compound	symmetry	case	theory	mean isomer shift against InSb [mm/s]
CrRuSb6	C2/m	121Sb Mössbauer spectrum	r²SCAN+rVV10	-0.57
Y2Rh5Sb3	Cmc21	121Sb Mössbauer spectrum	DFT-r2SCAN	2.52
Ca2PdPt3Sb4	P-4m2	121Sb Mössbauer spectrum	DFT-r2SCAN	0.56
BiSb3Te3S3	Cm	121Sb Mössbauer spectrum	r²SCAN+rVV10	-6.74
SrRhPdSb2	P4/nmm	121Sb Mössbauer spectrum	DFT-r2SCAN	1.27
HfZrCSb	P-6m2	121Sb Mössbauer spectrum	DFT-r2SCAN	0.46
SrCaLaSbO6	P-1	121Sb Mössbauer spectrum	DFT-r2SCAN	8.05
SrZnSb2	I4/mmm	121Sb Mössbauer spectrum	r²SCAN+rVV10	-0.25
TaVFe2Sb2	Pm	121Sb Mössbauer spectrum	DFT-r2SCAN	3.28
Ga2AlSb3	I-4m2	121Sb Mössbauer spectrum	r²SCAN+rVV10	1.00
Ba2Pd4AuSb3	P-4m2	121Sb Mössbauer spectrum	DFT-r2SCAN	0.78
Sr2Rh4IrSb3	P-4m2	121Sb Mössbauer spectrum	DFT-r2SCAN	1.68